First-principles data

We ran PBEsol on CsCuVN2 (space group No. 115) (remark: doubtful) and found that its net spin moment is 0.07 μ_B/atom.
We ran LDA+U on titanium orthosilicate (space group No. 216) and found that its lowest zone-center optical phonon frequency (negative if imaginary) is -32.65 cm-1.